Simulation summary

Ti substituting for Ga near the a-Al2O3/a-InGa3Zn2O8 interface, z = 0.4 Å into a-InGa3Zn2O8 (z = 0 at interface 1), bonding neighbors: 4 O by HSE (remark: one site in one model; shallow levels aren't counted) → stable charge across the gap of amorphous InGa3Zn2O8 1 e
amorphous-phase GeSe, reaction Ge-Ge + HCl → Ge-Cl + H-Ge of one molecule with one Ge-Ge bond, at a single 2.6 Å bond chosen to give a low transition state, with the attacked Ge bonded to 3 Se and 1 Ge and the departing Ge bonded to 2 Se and 1 Ge at 92° and 93° to the bond by rev-vdW-DF2 on r2SCAN+rVV10 geometries (remark: not checked against measurements; a learned potential made the glass) → energy of the molecule beside the bond before it reacts (relative to the free gas and the empty glass) 0.00 eV
low-density SiO2 glass, reaction Si-O + NH3 → Si-NH2 + H-O of one molecule with one Si-O bond, scission of a representative 1.61 Å bond, with 4 O around the attacked silicon and 2 Si subtending 146° at the leaving oxygen by PBE0-D3(BJ) on r2SCAN+rVV10 geometries (remark: the same calculation in r2SCAN+rVV10 missed its lab check on reaction energies; the glass is a bond-switching model) → reaction energy (from the free gas and the empty glass, negative if favourable) 1.01 eV
gaseous Cr(CO)5(PF3)⁻, doublet, anion of: pentacarbonyl(trifluorophosphine)chromium by ωB97X-D3(BJ) → shortest Cr-C distance (center to ligand) 1.849 Å, longest Cr-C distance (center to ligand) 1.887 Å, Cr-P distance 2.362 Å, smallest C-Cr-C angle 90 degrees, largest C-Cr-C angle 175 degrees, smallest C-Cr-P angle 86 degrees
ordered Ga0.125Al0.875N (space group Cm), Pd at the Al position, ordered alloy, 2a site coordinated by 4 N at an average distance of 1.90 Å, under the growth conditions most favorable for this defect, Δμ_Pd = -1.05 eV and Δμ_Al = -2.23 eV relative to the elemental phases by r2SCAN with HSE06 band edges (remark: an unsure finite-size correction; not checked against measurements) → formation energy with Fermi level at valence band top (charge -3) 16.92 eV
the reaction N2O* → NO* + N* on Rh(111) precovered with 1.9 (MeCp) per nm², 1.57 nm² cell by harmonic transition-state theory on optB88-vdW//rev-vdW-DF2 (remark: the same calculation in rev-vdW-DF2 missed its lab check on clean surfaces' barriers) → log10 of the forward rate constant in s⁻¹ (200 °C) 8.4, log10 of the forward rate constant in s⁻¹ (300 °C) 9.1, log10 of the forward rate constant in s⁻¹ (400 °C) 9.6, log10 of the backward rate constant in s⁻¹ (300 °C, per site at unit coverages) -5.0, log10 of the reaction probability per collision from the gas (300 °C, if the layer doesn't block it) -0.1
Ga dangling bond (backed by two As and one O) with Mg in place of the Ga near the interface of Al2O3 on cation-terminated In0.5Ga0.5As(001), 0.4 Å deep in In0.5Ga0.5As, from interface 1 at its cation-terminated top (001) face bordering Al2O3 by HSE (remark: one site in one model; a hybrid's energy for a metal is a doubtful reference; not checked against measurements) → passivation reaction energy (negative if exothermic) exchanging atoms with hcp Mg and α-Ga (Fermi level at mid-gap of In0.5Ga0.5As) -1.34 eV
interstitial oxygen near the interface between amorphous Hf0.5Zr0.5O2 and the underlying amorphous SiO2, 5.8 Å inside a-Hf0.5Zr0.5O2 from interface 2, coordinated by 2 O (q = +2) or by 1 Hf and 2 Zr (q = -2) by HSE (remark: one site in one model; a metastable level; the glass itself may hold the carrier; its depth differs with its charge; this method missed its lab check; includes rebonding) → vertical level above valence band of amorphous Hf0.5Zr0.5O2 (charge +1 to 0) 2.71 eV, relaxation energy after the vertical transition (charge +1 to 0) 1.78 eV, mass-weighted displacement ΔQ between the charge states (+1/0) 13.8 amu^½ Å
zinc-blende GaAs, antisite As on the Ga sublattice complexed with H in an interstitial position, charge -1, C3v symmetry, local vibrational mode: the 2nd highest of 2, a bend or wag of H across its bond to As, 2-fold degenerate by r²SCAN → harmonic wavenumber 786 cm-1, harmonic wavenumber (64-site cell, one k-point) 756 cm-1, harmonic wavenumber (D in place of the defect's H) 559 cm-1
antipolar orthorhombic (Pbca) ZrO2 with N on 3.12% of the anion sites and H on 3.12% of the anion sites, variable-cell relaxation to zero stress, Zr32O60N2H2 supercell by HSE06 on r2SCAN+rVV10 geometries (remark: not checked against measurements) → computed band gap (counting any defect levels) 4.7 eV
OH⁻-induced splitting of Si(OH)F2-OSiH3 (SiO2 model cluster) at its Si–O bond under aqueous conditions, no additional explicit H2O molecules, 1 mol/L etchant, associative route by r2SCAN-D4/SMD//B3LYP-D4 (remark: this method missed its lab check; with so few waters the barrier may be far off) → Gibbs energy barrier at 25 °C (largest rise from the reactants or any minimum reached first) 69.9 kJ/mol, log10 of the Eyring rate per bond in s⁻¹ (25 °C, 1 mol/L of etchant) 0.6
reaction Si2Cl6* → 2 SiCl3* on Ni/Si-terminated NiSi(111) precovered with 7.8 Ni per nm², cell cross-section 1.16 nm^2 by harmonic transition-state theory on rev-vdW-DF2 (remark: this method missed its lab check on clean surfaces' barriers; the path may rise further; only an estimate, as no saddle converged; may be too fast, as any rise to the separated fragments isn't counted) → log10 of the reaction probability per collision from the gas (300 °C) 0.0
cubic Y2O3, Ca at the Y position complexed with F at the O position, charge +1, spin 1/2, on the Y site with 6 O at a mean 2.28 Å, about C1 symmetry, nucleus: O with 4 Y at 2.26 to 2.34 Å, 2.86 Å from the atom with the most spin by DD-PBE0 on HSE06 geometries → isotropic ¹⁷O hyperfine coupling a -6.84 MHz, axial ¹⁷O hyperfine coupling b (A∥ = a + 2b) -9.15 MHz, quadrupole coupling eQVzz/h of ¹⁷O -1.39 MHz, net spin on the atom (in its Voronoi cell) 0.052 electrons
InP (space group F-43m), Al_In at the P core of the 90° Shockley partial dislocation, Burgers vector 1/6⟨112⟩, line along ⟨110⟩, glide plane (111), core structure: glide set, with the double-period reconstruction, one defect per 16.7 Å of line by dielectric-dependent r2SCAN hybrid on r2SCAN geometries (remark: the same calculation in r2SCAN missed its lab check in Si) → binding energy to the dislocation (positive if they attract, charge 0) 0.19 eV
wurtzite GaN, B at the Ga position complexed with Mn at the Ga position, charge -1, C1 symmetry, local vibrational mode: the 5th highest of 7, in a phonon gap by r²SCAN → share of the mode's kinetic energy (on the defect's B) 0.21, share of the mode's kinetic energy (on an N 1.58 Å from the defect's B) 0.21, share of the mode's kinetic energy (on an N 1.69 Å from the defect's B) 0.14, share of the mode's kinetic energy (on an N 1.71 Å from the defect's B) 0.12, share of the mode's kinetic energy (on an N 1.66 Å from the defect's B) 0.11, angle of the motion from the c axis (for the defect's B) 73 degrees
a 3-atom Bi cluster on bare NiAl(110), lowest heaped or upright form by r2SCAN+rVV10 → shortest Bi-Bi distance within the cluster 2.91 Å, shortest distance to a surface Al atom 2.79 Å, net Bader charge on the cluster -0.67 e, net Hirshfeld spin moment on the cluster 0.0 μB, adhesion energy against the free cluster frozen in this shape (positive if bound) 3.11 eV
Sn-doped GaN (P63mc, 6.25% of N sites substituted, 2.7×10²¹ cm⁻³), non-SOC calculation, ordered array of neutral impurities, host at its undoped r2SCAN lattice constants by HSE06 on r2SCAN geometries (remark: not checked against measurements) → computed mean energy of the third-lowest majority-spin impurity band in the gap (above the valence band edge) 2.44 eV, computed bottom of the third-lowest majority-spin impurity band in the gap (above the valence band edge) 1.59 eV, computed top of the third-lowest majority-spin impurity band in the gap (above the valence band edge) 3.11 eV, filling of the third-lowest majority-spin impurity band in the gap 94 %, share on Sn of the third-lowest majority-spin impurity band in the gap 37 %, share on Sn's neighbors of the third-lowest majority-spin impurity band in the gap 26 %
4H-SiC (space group P63mc), Si monovacancy complexed with F in an interstitial position, 4H host, defect with charge -3 and Cs point-group symmetry by RPBE at r2SCAN's lattice → bond length F-C (at the defect) 1.421 Å
[Cu(C5H7O2)2(H2O)2](aq), octahedral, doublet, ligand bound by 4 carbonyl O; ligand, in any protonation state: acetylacetonate by ωB97M-V/SMD//B3LYP-D4 with no outer waters → HOMO energy -8.664 eV, LUMO energy (may be a diffuse state) 0.173 eV, continuum solvation energy -82.4 kJ/mol, dipole moment 0.39 D
MoSi2 (space group I4/mmm), Si on Mo's site paired with one Mo vacancy by RPBE (remark: not checked against measurements; may not be converged with the cell's size) → binding energy (positive if they attract) (Mo vacancy and Si on Mo's site) 0.35 eV
gaseous W(NtBu), name: (tert-butylimido)tungsten by binary-encounter-Bethe (BEB) theory on G0W0 levels//ωB97X-D3(BJ) (remark: not checked against measurements) → total electron-impact ionization cross section at 8 eV 0.637 Å², total electron-impact ionization cross section at 10 eV 1.95 Å², total electron-impact ionization cross section at 12 eV 3.42 Å², total electron-impact ionization cross section at 15 eV 6.00 Å², total electron-impact ionization cross section at 20 eV 10.6 Å², total electron-impact ionization cross section at 30 eV 16.5 Å²
hexagonal La2O3 (space group P-3m1), interstitial O, net spin 1 μB at charge +1 and 0 μB at charge 0 by HSE (remark: one charge is never the lowest (negative U); the host itself traps this carrier about as well) → transition level above valence band (+1/0) 0.52 eV, transition level below conduction band (+1/0) 4.72 eV
gas-phase silylation MoHCp(CO)3 + Si2H6 → Mo(SiH3)Cp(CO)3 + SiH4 by transition-state theory with Eckart tunneling on ωB97M-V//ωB97X-D3(BJ) (remark: not checked against measurements) → log10 of the reaction probability per collision (100 °C, high-pressure limit) -44.4, log10 of the reaction probability per collision (200 °C, high-pressure limit) -36.2, log10 of the reaction probability per collision (300 °C, high-pressure limit) -30.9, log10 of the reaction probability per collision (400 °C, high-pressure limit) -27.1
amorphous 3:2:1 indium-gallium-zinc oxide, O atom (bonded to 1 In and 2 Ga; 3.16 Å from the defect) at an O vacancy holding one H (charge +1; as H on metal; the missing O was bonded to 1 In, 1 Ga and 1 Zn; nearest metals Ga at 1.8 Å, Zn at 1.9 Å, In at 2.3 Å, Ga at 3.2 Å and Ga at 3.5 Å) by r²SCAN (remark: not checked against measurements; a learned potential made the glass; without the cell's charged background, about 0.2 eV higher per unit of positive charge; with the core hole its sign may differ) → initial-state O 1s binding-energy shift (relative to its element's mean in the defect-free film) 0.51 eV, initial-state O 1s binding-energy shift (relative to the same atom without the defect) 0.00 eV
rhombohedral Bi2Te3, vanadium at the Bi position by r2SCAN+rVV10 with HSE06 band edges (remark: this method missed its lab check on levels) → zero phonon line (electron capture at charge 0) 0.53 eV, relaxation energy (electron capture at charge 0) 0.13 eV, mean phonon energy (electron capture at charge 0) 12 meV, lower bound on the Huang Rhys factor (electron capture at charge 0) 10.8, classical barrier to nonradiative capture (electron capture at charge 0) 0.30 eV, emission width at 300 K (electron capture at charge 0) 0.20 eV
O-site N near the boundary between SiO2 and polar-face 4H-SiC, 0.9 Å from interface 1 on the amorphous SiO2 side, Si-face (0001) 4H-SiC/SiO2 interface, bonded to 2 Si atoms by TASK (remark: one site in one model; one charge is only metastable; its rebonding leaves an atom further out short of a bond; not converged with the cell's size; the same calculation in HSE06 missed its lab check) → transition level above valence band of 4H-SiC (+2/+1) -0.53 eV
single Os adatom on the Ir(100) surface by RPBE (remark: the same calculation in r2SCAN+rVV10 missed its lab check on metal adatoms) → adsorption energy from the free atom (negative if bound) -6.268 eV
theta-Al2O3 (space group C2/m), F on O's site next to F on O's site, charge -1, spin 1/2, on the O site with 3 Al at a mean 1.83 Å and the O site with 3 Al at a mean 1.79 Å, about C1 symmetry, nucleus: Al with 5 O at 1.88 to 2.04 Å, 2.86 Å from the atom with the most spin by HSE (remark: the isotropic part lacks core polarization) → isotropic ²⁷Al hyperfine coupling a 559 MHz, axial ²⁷Al hyperfine coupling b (A∥ = a + 2b) 20.3 MHz
reaction CH3OH* → CH3* + OH* on Ru(10-15) precovered with 2.2 tmm per nm², 1.35 nm² cell, tmm: trimethylenemethane by rev-vdW-DF2 (remark: the layer has a lower arrangement that the search missed; counts from the reactant's rearranged layer; the search may have missed a lower arrangement of the layer) → C-O distance in the transition state (breaking bond) 1.84 Å, magnitude of the transition state's imaginary frequency (rigid slab) 608 cm-1, net Bader charge on the adsorbate in the transition state -0.26 e, zero-point correction to the forward barrier -0.12 eV
the aqueous cleavage of the Si-N bond of Si(OH)3-NHSiH3 (a cluster model of silicon nitride) by acid hydrolysis with H3O⁺, 2 further explicit waters, etchant at 1 mol/L, associative path by ωB97M-V/SMD//B3LYP-D4 (remark: this method missed its lab check) → electronic energy of the reactant complex relative to the separated reactants -49.3 kJ/mol, electronic energy of the first transition state relative to the separated reactants (Si-O forms) -38.9 kJ/mol, electronic energy of the intermediate relative to the separated reactants (adduct) -58.9 kJ/mol, electronic energy of the second transition state relative to the separated reactants (Si-N breaks and H transfer) -28.6 kJ/mol, electronic energy of the product complex relative to the separated reactants -107.1 kJ/mol
surface reaction WO2F2_ad → WO2F_ad + F_ad on Si-terminated WSi2(112) (tetragonal phase) in the presence of 4.8 coadsorbed O per nm², cell cross-section 1.24 nm^2 by rev-vdW-DF2 (remark: this method puts whole depositions too far uphill; the surface itself rearranges) → reaction energy (each species adsorbed separately) -0.49 eV
Mo on Si's site near the interface of amorphous SiO2 on monolayer MoS2, 5.3 Å into the amorphous SiO2 from interface 2, at a site bonded to 4 O by r2SCAN+rVV10 (remark: one site in one model; shallow levels aren't counted) → stable charge with the Fermi level at the VBM of monolayer MoS2 1 e, stable charge with the Fermi level at the CBM of monolayer MoS2 0.00 e